Task: estimate the LDA result for Sc2Te3 in No. 166.
Answer: bulk modulus B 38 GPa

Task: estimate the PBE result for BaCd3Te4 in No. 221.
Answer: bulk modulus B 35 GPa

Task: estimate the rigid-ion Morse (force field) result for SrZnSi2O6 in No. 15.
Answer: bulk modulus B 110 GPa

Task: estimate the PBEsol result for fcc Ag.
Answer: bulk modulus B 120 GPa
Experimentally, it has a bulk modulus of 104 GPa (300 K).

Q: What does MACE-MPA-0 (machine-learned potential) give for InGaAlSb3 in No. 156?
A: The bulk modulus B is 46 GPa.

Task: estimate the MACE-MPA-0+D3(BJ) (machine-learned potential) result for Mg5Zn2O7 in No. 12.
Answer: bulk modulus B 164 GPa

Q: What does PBE+D3(BJ) give for SnS2 in No. 122?
A: The bulk modulus B is 20 GPa.
In experiments on SnS2 (berndtite, P-3m1), the bulk modulus is 29 GPa (single crystal, isothermal, linear P-V fit to 5 GPa, static compression).

Task: estimate the SCAN result for Pd in Fm-3m.
Answer: bulk modulus B 200 GPa
Experiment gives Pd (Fm-3m) a bulk modulus of 193 GPa (compressibility).

Task: estimate the MACE-MPA-0 (machine-learned potential) result for ScAlN2 in P4/mmm.
Answer: bulk modulus B 225 GPa

Q: What does MACE-MPA-0 (machine-learned potential) give for TiHfCN in P4/mmm?
A: The bulk modulus B is 275 GPa.

Q: What does PBEsol give for AlTaO4 in No. 30?
A: The bulk modulus B is 212 GPa.

Q: What does LDA give for Ba2SbTaO6 in No. 225?
A: The bulk modulus B is 153 GPa.

Task: estimate the MACE-MPA-0 (machine-learned potential) result for Cu2ScGaO4 in No. 164.
Answer: bulk modulus B 131 GPa

Q: What does r2SCAN+rVV10 give for B2NP in P-6m2?
A: The bulk modulus B is 95 GPa.

Task: estimate the PBE result for Ga5P4As in Imm2 (on the lattice of Al5P4As).
Answer: bulk modulus B 74 GPa

Task: estimate the PBEsol result for MoSiC2 in No. 156.
Answer: bulk modulus B 224 GPa

Q: What does PET-OMat-S (machine-learned potential) give for SnGeSe2 in No. 6?
A: The bulk modulus B is 33 GPa.

Task: estimate the PET-MAD-S 1.6 (machine-learned potential) result for Pt4GeHf in No. 187.
Answer: bulk modulus B 180 GPa

Task: estimate the PET-MAD-S 1.6 (machine-learned potential) result for PtCu3Al6 in No. 6.
Answer: bulk modulus B 121 GPa

Q: What does MACE-MPA-0 (machine-learned potential) give for WGeSn in C2/m?
A: The bulk modulus B is 165 GPa.

Task: estimate the LDA result for inverse perovskite Sc3AlC.
Answer: bulk modulus B 112 GPa

Q: What does PET-MAD-S 1.6 (machine-learned potential) give for BaSrF4 in No. 166?
A: The bulk modulus B is 66 GPa.

Task: estimate the PBEsol result for MoOs2Al in No. 225.
Answer: bulk modulus B 302 GPa

Task: estimate the GFN1-xTB (tight binding) result for SnGe in P-3m1.
Answer: bulk modulus B 55 GPa

Q: What does SevenNet-l3i5 (machine-learned potential) give for W2MoGeSi5 in No. 8?
A: The bulk modulus B is 211 GPa.

Task: estimate the MACE-MPA-0 (machine-learned potential) result for InGaAlAs3 in No. 8.
Answer: bulk modulus B 62 GPa

Task: estimate the PET-MAD-S 1.6+D3(BJ) (machine-learned potential) result for Al3PAs2 in No. 8.
Answer: bulk modulus B 73 GPa

Q: What does MACE-MPA-0 (machine-learned potential) give for YLuAl2O6 in No. 146?
A: The bulk modulus B is 143 GPa.

Q: What does PET-MAD-S 1.6+D3(BJ) (machine-learned potential) give for K4Ag2AsBi in No. 38?
A: The bulk modulus B is 21 GPa.

Q: What does PBEsol give for half-Heusler TiNiGe in F-43m?
A: The bulk modulus B is 163 GPa.

Task: estimate the PBEsol result for zinc blende GaAs in No. 216.
Answer: bulk modulus B 67 GPa
Experiment gives it a bulk modulus of 75.5 GPa.

Q: What does PET-MAD-S 1.6 (machine-learned potential) give for ScGa2Al3N6 in No. 8?
A: The bulk modulus B is 186 GPa.